Sn$_{2}$Fe (space group Fmmm, orthorhombic), Pb$_{\mathrm{Fe}}$, 1 out of 12; DFT (LDA); average DOS within approximately ±0.4 eV of the Fermi level: 0.743 states/eV per atom; spin polarisation in the vicinity of the Fermi level: -3.61 %; M$_{tot}$ per cell: 1.371 Bohr magnetons; largest on-site spin moment: 1.903 Bohr magnetons
ZrRuSb (space group F-43m), Pb substituting for Sb, 25% Pb; HSEsol; average DOS within approximately ±0.4 eV of the Fermi level: 0.945 states/eV per atom
Mo$_{3}$Nb$_{3}$CN$_{5}$ (space group P3m1, trigonal); DFT-HSE06; average DOS within approximately ±0.4 eV of the Fermi level: 0.336 states/eV per atom
Ru$_{2}$YCP (space group C2/c, monoclinic), Ca$_{\mathrm{Y}}$, 1 out of 6; DFT-r2SCAN; average DOS within approximately ±0.4 eV of the Fermi level: 0.368 states/eV per atom
Zn$_{3}$Co$_{2}$Sc$_{3}$ (space group P-62m, hexagonal); DFT-r2SCAN; average DOS within approximately ±0.4 eV of the Fermi level: 0.782 states/eV per atom
AlGa$_{2}$LaMg (space group I-4m2, tetragonal), V$_{\mathrm{Mg}}$[0], calculated in a cell of 25 atoms; DFT (LDA); average DOS within approximately ±0.4 eV of the Fermi level: 0.388 states/eV per atom
HfTaS2Se2 (space group P3m1), Te substituting for S (next to 3 Hf), 1 in 8; r2SCAN-L; average DOS within approximately ±0.4 eV of the Fermi level: 0.357 states/eV per atom
Sn$_{2}$Nb$_{2}$ZrHf (space group I4mm, tetragonal), V$_{\mathrm{Hf}}$[0], calculated in a cell of 30 atoms; DFT-PBEsol; average DOS within approximately ±0.4 eV of the Fermi level: 0.699 states/eV per atom
NiCuSn4 (space group P4/mmm); DFT-PBEsol; average DOS within approximately ±0.4 eV of the Fermi level: 0.411 states/eV per atom
Ba2Pt8As (space group Cm), neutral Pt vacancy (next to 1 As and 7 Pt), 33-atom cell; DFT-HSE06; average DOS within approximately ±0.4 eV of the Fermi level: 0.391 states/eV per atom
Pd$_{8}$Sc$_{2}$Te (space group P4/mmm, tetragonal); DFT-r2SCAN; average DOS within approximately ±0.4 eV of the Fermi level: 0.292 states/eV per atom
ZrNbCGe (space group P-3m1), neutral Nb-on-Ge antisite, 32-atom cell; DFT-PBEsol; average DOS within approximately ±0.4 eV of the Fermi level: 0.437 states/eV per atom
Zn$_{6}$Cu$_{4}$PdNi (space group I4/mmm, tetragonal); optB88-vdW; average DOS within approximately ±0.4 eV of the Fermi level: 0.329 states/eV per atom
Ta2Mo2C3 (space group P-1), neutral Ta vacancy, 28-atom cell; r2SCAN+SOC; average DOS within approximately ±0.4 eV of the Fermi level: 0.348 states/eV per atom
InAuPdY (space group F-43m, cubic); DFT-HSE06; average DOS within approximately ±0.4 eV of the Fermi level: 0.417 states/eV per atom
IrYSi (space group Pnma, orthorhombic), V$_{\mathrm{Si}}$[0], calculated in a cell of 24 atoms; r2SCAN+D3(BJ)+SOC; average DOS within approximately ±0.4 eV of the Fermi level: 0.452 states/eV per atom
Zr2Fe3Ni (space group P63/mmc), neutral Zr vacancy, 36-atom cell; DFT-r2SCAN (remark: doubtful); average DOS within approximately ±0.4 eV of the Fermi level: 0.916 states/eV per atom; spin polarisation in the vicinity of the Fermi level: -1.96 %; M$_{tot}$ per cell: 3.788 Bohr magnetons; largest on-site spin moment: 2.608 Bohr magnetons
InCu$_{3}$ (space group C2/m, monoclinic); SOGGA; average DOS within approximately ±0.4 eV of the Fermi level: 0.286 states/eV per atom
Zr$_{2}$Hf$_{6}$C$_{3}$N$_{5}$ (space group Cm, monoclinic), Zr$_{\mathrm{Hf}}$[0] (site 1 of 6), calculated in a cell of 48 atoms; SOGGA; average DOS within approximately ±0.4 eV of the Fermi level: 0.250 states/eV per atom
Cu$_{4}$KS$_{3}$ (space group P4/mmm, tetragonal), Y$_{\mathrm{K}}$, 1 out of 4; BLYP; average DOS within approximately ±0.4 eV of the Fermi level: 0.333 states/eV per atom
WPtVMoSe$_{8}$ (space group P2, monoclinic); DFT (LDA); average DOS within approximately ±0.4 eV of the Fermi level: 0.480 states/eV per atom
In$_{2}$AgSc$_{3}$ (space group P4/mmm, tetragonal), V$_{\mathrm{Sc}}$[0] (12-fold site), calculated in a cell of 24 atoms; r2SCAN-L; average DOS within approximately ±0.4 eV of the Fermi level: 0.852 states/eV per atom
Al$_{3}$RhRu$_{2}$ (space group P-3m1, trigonal), V$_{\mathrm{Ru}}$[0], calculated in a cell of 36 atoms; DFT-PBEsol; average DOS within approximately ±0.4 eV of the Fermi level: 0.522 states/eV per atom
YGeS (space group I4/mmm); DFT-PBEsol; average DOS within approximately ±0.4 eV of the Fermi level: 0.375 states/eV per atom
Ta2Ru (space group P-3m1), Hf substituting for Ta (next to 5 Ru and 3 Ta), 1 in 24; HISS; average DOS within approximately ±0.4 eV of the Fermi level: 0.279 states/eV per atom
UFe3B2 (space group P6/mmm); r2SCAN-L; average DOS within approximately ±0.4 eV of the Fermi level: 0.729 states/eV per atom
Ti2Si3 (space group P63/mmc), neutral Ti vacancy, 40-atom cell; DFT-r2SCAN; average DOS within approximately ±0.4 eV of the Fermi level: 0.491 states/eV per atom
CuAg$_{5}$Sc$_{6}$ (space group Immm, orthorhombic), V$_{\mathrm{Sc}}$[0] (next to 6 Ag, 2 Cu and 6 Sc), calculated in a cell of 24 atoms; DFT-r2SCAN; average DOS within approximately ±0.4 eV of the Fermi level: 0.817 states/eV per atom
Nb$_{3}$Ti$_{3}$Hf$_{2}$C$_{4}$ (space group P3m1, trigonal), V$_{\mathrm{Hf}}$[0] (next to 6 Hf, 3 Nb and 3 Ti), calculated in a cell of 48 atoms; DFT-HSE06; average DOS within approximately ±0.4 eV of the Fermi level: 0.453 states/eV per atom
Zr$_{3}$ScO (space group R-3m, rhombohedral), W$_{\mathrm{Zr}}$, 1 out of 21; DFT-HSE06; average DOS within approximately ±0.4 eV of the Fermi level: 0.733 states/eV per atom
Y$_{3}$SeS$_{2}$ (space group P-3m1, trigonal), V$_{\mathrm{Y}}$[0] (next to 3 S and 3 Se), calculated in a cell of 24 atoms; LAK; average DOS within approximately ±0.4 eV of the Fermi level: 0.376 states/eV per atom
Hf4SnC2Bi (space group P-6m2), Al substituting for Sn, 1 in 4; DFT (LDA); average DOS within approximately ±0.4 eV of the Fermi level: 0.400 states/eV per atom